{"formula": "Ge₃Cl₈", "sg": "F4̄3c, #219", "case": "at 2 GPa", "xc": "PET-MAD-S 1.6+D3(BJ) (machine-learned potential)", "cell volume per atom [A^3/atom]": 26.0}